Calculated properties

| Formula | System | Method | Remark | log₁₀ of the net reaction rate per surface site (s⁻¹) at 150 °C, side reactions ignored | log₁₀ of the net reaction rate per surface site (s⁻¹) at 250 °C, side reactions ignored | log₁₀ of the net reaction rate per surface site (s⁻¹) at 350 °C, side reactions ignored |
|---|---|---|---|---|---|---|
| amorphous HfO2 film surface with an areal OH density of 6.7/nm² | reaction Hf(NMe2)4 → HfC8H24N4(H)* (in which the surface's O-H bond parts, with what it took from the surface in brackets; Hf(NMe2)4 = tetrakis(dimethylamido)hafnium) at a full inhibitor layer of 1-octanethiol (bound by OctSH + OH* → C8H17S* + H2O; 4.2 per nm²), less one molecule per cell,, A = 1.19 nm², P = 10 Pa | transition-state theory on r2SCAN+rVV10 | not checked against measurements; from a constrained structure, not a true saddle; one patch of a glass that a learned potential made; the product can fall back, so it assumes a further step that takes 1 s; the top may be a constrained point on the way into the layer; with estimated vibrations | -3.8 | -6.9 | -9.1 |